Computed values

Calculations on Hf<sub>2</sub>Sb (Fmmm, no. 69) with r2SCAN yield a density of states within about 0.4 eV of the Fermi energy of 0.593 states/eV per atom.
With N12, we obtain for As substituting for Se (site 6 of 7) in Hf4Se7Te (P3m1) (1 in 21) a density of states within about 0.4 eV of the Fermi energy of 0.208 states/eV per atom.
With PBEsol, we obtain for a neutral Ni-site vacancy in TiNiGe (P4/nmm, no. 129) (24 atoms per supercell) a density of states within about 0.4 eV of the Fermi energy of 0.591 states/eV per atom.
With r2SCAN, we obtain for a Fe-for-Hf substitution in HfPt<sub>2</sub>Ni (P4/mmm, no. 123) (sublattice concentration 1/8) a density of states within about 0.4 eV of the Fermi energy of 0.345 states/eV per atom, a spin polarisation in the vicinity of the Fermi level of -28.86 %, a total spin moment per cell of 4.91 μB and a maximum local spin moment of 3.650 μB.
With HSE06, we obtain for Zr<sub>5</sub>ZnSb<sub>3</sub> (P6<sub>3</sub>/mcm, no. 193) a density of states within about 0.4 eV of the Fermi energy of 0.381 states/eV per atom.
With r2SCAN, we obtain for a Cr-for-vanadium substitution in VPt<sub>2</sub>S<sub>6</sub> (P-3m1, no. 164) (sublattice concentration 1/4) a density of states within about 0.4 eV of the Fermi energy of 0.269 states/eV per atom, a spin polarisation in the vicinity of the Fermi level of 65.59 %, a total spin moment per cell of 5.562 μB and a maximum local spin moment of 2.827 μB.
Calculations on a neutral interstitial H atom in ordered Ba<sub>0.5</sub>Sr<sub>0.5</sub>Mg<sub>2</sub> (F-43m, no. 216) (24 atoms per supercell) with optB88-vdW yield a density of states within about 0.4 eV of the Fermi energy of 0.771 states/eV per atom.
Calculations on hcp Ag (P63/mmc) with r2SCAN+SOC yield a density of states within about 0.4 eV of the Fermi energy of 0.266 states/eV per atom.
With PBEsol, we obtain for Ba substituting for Sr in Sr2TiAlO6 (Fm-3m) (1 in 8) a density of states within about 0.4 eV of the Fermi energy of 0.496 states/eV per atom.
Calculations on a neutral Hf antisite on the Co site in HfTiMoCo (F-43m, no. 216) (32 atoms per supercell) with v2-sregTM yield a density of states within about 0.4 eV of the Fermi energy of 0.696 states/eV per atom.
Calculations on Ta<sub>7</sub>Ir<sub>6</sub> (R-3m, no. 166) with PBEsol yield a density of states within about 0.4 eV of the Fermi energy of 0.813 states/eV per atom, a G<sub>VRH</sub> of 134.8 GPa, a Young's modulus E in the Hill approximation of 349.9 GPa, a single-crystal elastic constant C11 of 506.9 GPa, a single-crystal elastic constant C12 of 183.6 GPa and a single-crystal elastic constant C13 of 173.4 GPa.
Calculations on a neutral Mg antisite on the Zr site in MgZrPdAg (F-43m, no. 216) (32 atoms per supercell) with HSE12 yield a density of states within about 0.4 eV of the Fermi energy of 0.482 states/eV per atom.
With PBEsol, we obtain for a neutral Pt vacancy (next to 6 Al and 3 Hf) in HfPtAl (P31m) (27-atom cell) a density of states within about 0.4 eV of the Fermi energy of 0.459 states/eV per atom.
With vdW-DF3-opt2, we obtain for a neutral Mo vacancy in Ba2TiMoO6 (Fm-3m) (40-atom cell) (remark: doubtful) a density of states within about 0.4 eV of the Fermi energy of 0.123 states/eV per atom.
Calculations on LaIrO<sub>4</sub> (P2<sub>1</sub>/c, no. 14) with BLYP yield a density of states within about 0.4 eV of the Fermi energy of 0.662 states/eV per atom.
With r2SCAN+rVV10, we obtain for Cu2BiO4 (C2/c) a density of states within about 0.4 eV of the Fermi energy of 0.300 states/eV per atom, a spin polarisation in the vicinity of the Fermi level of 62.28 % and a maximum local spin moment of 0.330 μB.
Calculations on Ta4SbS7 (P-3m1) (far pair) with HSE03+SOC yield a density of states within about 0.4 eV of the Fermi energy of 0.516 states/eV per atom.
Calculations on an As-for-Ge substitution (site 1 of 3) in Sr<sub>2</sub>PdNi<sub>3</sub>Ge<sub>4</sub> (C222, no. 21) (sublattice concentration 1/12) with rev-vdW-DF2 yield a density of states within about 0.4 eV of the Fermi energy of 0.574 states/eV per atom.
With PBEsol, we obtain for In3SbTe2 (P-3m1) a density of states within about 0.4 eV of the Fermi energy of 0.355 states/eV per atom.
Calculations on a neutral Y antisite on the Ga site in ordered YGa<sub>1.5</sub>Al<sub>1.5</sub> (R-3m, no. 166) (32 atoms per supercell) with HSE06 yield a density of states within about 0.4 eV of the Fermi energy of 0.310 states/eV per atom.
With optB88-vdW, we obtain for Ir substituting for Pt (4-fold site) in Pd3Pt2NiGe3 (Pm) (1 in 8) a density of states within about 0.4 eV of the Fermi energy of 0.309 states/eV per atom.
Calculations on an Ir-for-Rh substitution in Sc<sub>3</sub>Rh<sub>2</sub>In<sub>3</sub> (P-62m, no. 189) (sublattice concentration 1/6) with MS-PBEl yield a density of states within about 0.4 eV of the Fermi energy of 0.591 states/eV per atom.
Calculations on Hf2Zr2WC5 (R3m) with HSE06 yield a density of states within about 0.4 eV of the Fermi energy of 0.161 states/eV per atom.
With LDA, we obtain for Rh substituting for Si (next to 4 Hf and 4 Si) in HfSi2 (C2/c) (1 in 20) a density of states within about 0.4 eV of the Fermi energy of 0.292 states/eV per atom.
With SOGGA, we obtain for Mn (Fm-3m) a density of states within about 0.4 eV of the Fermi energy of 1.467 states/eV per atom.
Calculations on a Mo-for-vanadium substitution in V<sub>3</sub>Ni (Pm-3n, no. 223) (sublattice concentration 1/24) with r2SCAN yield a density of states within about 0.4 eV of the Fermi energy of 1.279 states/eV per atom.
Calculations on Hf<sub>4</sub>C<sub>2</sub>SbTe (P-6m2, no. 187) with PBEsol yield a density of states within about 0.4 eV of the Fermi energy of 0.330 states/eV per atom.
Calculations on YSc<sub>3</sub>Ge<sub>8</sub> (C222, no. 21) with HSE06 yield a density of states within about 0.4 eV of the Fermi energy of 0.333 states/eV per atom.
Calculations on a neutral Y-site vacancy (site 1 of 2) in Y<sub>6</sub>ZnSe<sub>5</sub> (C2/m, no. 12) (36 atoms per supercell) with PBEsol yield a density of states within about 0.4 eV of the Fermi energy of 0.409 states/eV per atom.
Calculations on a neutral Pt-site vacancy in Mg<sub>8</sub>Pt<sub>2</sub>Bi<sub>3</sub> (Cmmm, no. 65) (26 atoms per supercell) with PBEsol yield a density of states within about 0.4 eV of the Fermi energy of 0.359 states/eV per atom.
Calculations on a neutral Si-site vacancy (site 3 of 3) in Ca<sub>2</sub>Ni<sub>3</sub>ZnSi<sub>4</sub> (P-4m2, no. 115) (30 atoms per supercell) with r2SCAN yield a density of states within about 0.4 eV of the Fermi energy of 0.454 states/eV per atom.
Calculations on Fe substituting for Ir (site 2 of 2) in Ti6Ir7Al16 (Fm-3m) (1 in 7) with PBEsol yield a density of states within about 0.4 eV of the Fermi energy of 0.631 states/eV per atom, a spin polarisation in the vicinity of the Fermi level of -6.24 %, a total spin moment per cell of 0.835 μB and a maximum local spin moment of 0.619 μB.